Computed values

According to SevenNet-l3i5 (machine-learned potential), the cerium zirconium oxide Ce3ZrO8 (C2/m) (at 5 GPa) (remark: without LO-TO splitting) has a highest phonon wavenumber at q = 0 (without LO–TO splitting) of 582 cm⁻¹. At the GGA-PBE level, HfSiC2 (P-4m2) (remark: without LO-TO splitting) shows a highest phonon wavenumber at q = 0 (without LO–TO splitting) of 750 cm⁻¹. According to MACE-MPA-0 (machine-learned potential), rock salt scandium phosphide (Fm-3m) (at 12 GPa) (remark: without LO-TO splitting) has a highest phonon wavenumber at q = 0 (without LO–TO splitting) of 375 cm⁻¹. According to PET-OMat-S (machine-learned potential), RhNi2Cu2 intermetallic (I4/mmm) (remark: without LO-TO splitting) has a highest phonon wavenumber at q = 0 (without LO–TO splitting) of 269 cm⁻¹.